Task: estimate the G0W0 with spin-orbit coupling result for BaPb4Cl10 (R-3m).
Answer: calculated energy gap 4.66 eV

Task: estimate the VASP (PBE, half hole) result for HO–Si(O)–O–Si–NH2 dimers at −1% strain.
Answer: N 1s core-level shift -0.18 eV and shift in 2p binding energy of the Si atom on the left 2.10 eV

Task: estimate the r2SCAN result for a (001)-oriented Ir2Pt3Ga surface (C2/m).
Answer: work function 5.40 eV

Task: estimate the DD-r²SCANH with spin-orbit coupling result for LiBr·H2O (Cmcm).
Answer: E_g^dir − E_g (DD-r2SCANH) 0.01 eV

Task: estimate the DFT code (PBEsol) result for SiO2: α-quartz with 2 O and 2 H added, structure 2579d9.
Answer: energy relative to the starting structure 0.36 eV

Q: What does r2SCAN give for Ba3Al2SiO8 (P3m1)?
A: The net magnetization is 0.00 μB per atom.

Q: What does r2SCAN give for NdRhSn2 (Cmcm)?
A: The volume is 22.9 Å³ per atom.

Q: What does r2SCAN give for antiperovskite Mg3AsN?
A: The volumetric mass density is 3.62 g/cm^3, the E_hull (compound itself excluded from the hull) is -35 meV/atom and the cohesive energy (E_coh) is 3.45 eV/atom.

Task: estimate the r2SCAN result for Ti2W3CuC4 (P-6m2).
Answer: volume 11.1 Å³ per atom

Q: What does VASP (PBEsol) give for SiC (polytype 4H, dopant Al, dopant concentration 10^20.4/cm³, growth temp. 2100 °C, anion share 0.8)?
A: The log₁₀ of the free-hole density n_h in cm⁻³ is 20.40, the log10 of the solid solubility limit in atoms/cm³ is 20.59 and the dopant chemical potential relative to saturation is -0.184 eV.

Q: What does G₀W₀@r²SCAN give for Ba2BiInO6 (R-3)?
A: The calculated direct–fundamental quasiparticle gap difference (G₀W₀, electron–hole interaction neglected) is 0.08 eV.

Q: What does r2SCAN give for WOs2 (C2/m)?
A: The formation enthalpy is 0.01 eV/atom.